Calculated properties

Within GGA-PBEsol, the (112̄0) facet of rhombohedral Sr₂AuN [#166] (slab thickness = 3.8 Å) is found to have a calculated E_g of 0.75 eV. Within HSE06+D3, monoclinic AgGaP₂S₆ [#5] is found to have a calculated E_g of 2.14 eV. The (001) facet of wolframite-type iron(II) tungstate (slab thickness = 7.4 Å) was studied in PBEsol+DMFT, where its calculated E_g equals 1.77 eV. Within GW (G₀W₀@HSE06), monoclinic Cu₂Al₂S₃Te [#5] is found to have a calculated E_g of 2.40 eV. Within rVV10, a two-dimensional (2D) nanosheet of monoclinic TaMo₂Se₆ [#8] (2-layer) is found to have a calculated E_g of 0.00 eV. Within HSE06, tetragonal LiYS₂ [#141] is found to have a calculated E_g of 2.94 eV. Within HSE06, the (100) facet of orthorhombic ZrTiN [#59] (slab thickness = 9.5 Å) is found to have a calculated E_g of 0.00 eV. The (101̄1) facet of rhombohedral Mg₂Hf₂Pt₃ [#166] (slab thickness = 7.8 Å) was studied in HSE06, where its calculated E_g equals 0.00 eV. A (100)-oriented film of NbPd (thickness ≈ 9 Å, indices referred to the ordered cell, Ta substituted for the outermost Nb) was studied in HSE06, where its calculated E_g equals 0.00 eV. Within HSE06, monoclinic Mg₂Pd₃Zn₄ [#12] is found to have a calculated E_g of 0.00 eV. The (100) surface of MoNiSi [Pnma] (8.9 Å film) was studied in GGA-PBEsol, where its calculated E_g equals 0.00 eV. Within LDA, orthorhombic Mg₆AgAl [#69] is found to have a calculated E_g of 0.00 eV. hexagonal RuNi₂Cu [#187] was studied in r²SCAN, where its calculated E_g equals 0.00 eV. Within HSE06, orthorhombic Mn₃B₄ [#71] is found to have a calculated E_g of 0.00 eV. In experiments on Mn3B4 (Immm), the band gap is 0 eV (metallic, no gap). The (100) facet of tetragonal ZrCuGeAs [#129] (slab thickness = 3.7 Å) was studied in r²SCAN+SOC, where its calculated E_g equals 0.00 eV. The (11-20) surface of SrIn2SnO6 [R-3] (8.3 Å film) was studied in GGA-PBEsol, where its calculated E_g equals 1.92 eV. The (112̄0) facet of rhombohedral LaTlSeTe [#160] (slab thickness = 6.7 Å) was studied in HSE06, where its calculated E_g equals 1.63 eV. Within HSE06, hexagonal SrRh₃Zn₂ [#191] is found to have a calculated E_g of 0.00 eV. Within r²SCAN-L, rhombohedral Ba₂NiZn [#160] is found to have a calculated E_g of 0.00 eV. Within HSE06+D3, a two-dimensional (2D) nanosheet of gamma-H₄NBr [#129] (2-layer) is found to have a calculated E_g of 5.68 eV. Ga3Al3SbP2As3 [Cm] was studied in B1WC, where its calculated E_g equals 1.83 eV. Within HSE06, the (110) facet of tetragonal TiNiAg [#107] (slab thickness = 6.7 Å) is found to have a calculated E_g of 0.00 eV. Within GGA-PBEsol, HfTiCoIn [P4mm] is found to have a calculated E_g of 0.00 eV. Pb2Ti4O9Cl2 [C2/m] was studied in HSEsol, where its calculated E_g equals 3.18 eV. The (001) surface of RhCo4 [I4/mmm] (8.7 Å film) was studied in LDA, where its calculated E_g equals 0.00 eV. Within HSE06, cubic AuSb [#225] is found to have a calculated E_g of 0.00 eV. Within GGA-PBEsol, the (110) surface of LaPdGa4 [Cmcm] (12.5 Å film) is found to have a calculated E_g of 0.00 eV. The (110) facet of tetragonal silver indium diselenide (slab thickness = 10.7 Å) was studied in HSE06, where its calculated E_g equals 1.88 eV. When bulk AgInSe2 (chalcopyrite, I-42d) is measured, the band gap is 1.24 eV. The (112̄0) facet of rhombohedral LuLaO₂ [#166] (slab thickness = 8.4 Å) was studied in GGA-PBEsol, where its calculated E_g equals 0.00 eV. Within HSE06, the (001) facet of monoclinic Hf₂TiC₂ [#12] (slab thickness = 5.9 Å) is found to have a calculated E_g of 0.00 eV. hexagonal Nb₂RuAl₃ [#194] was studied in LDA, where its calculated E_g equals 0.00 eV. monoclinic Zn₃SeTe₂ [#9] was studied in r²SCAN, where its calculated E_g equals 1.69 eV.